Computed values

compound; space group; case; method; formation energy [eV]
triclinic Mo12 Na2 O48 Zn11; No. 1; point defect v(Zn)^0, Zn-rich limit; r2SCAN+U; 6.52
orthorhombic O3 Rh1 Y1; No. 62; point defect v(O)^0, O-rich limit; r²SCAN; 3.92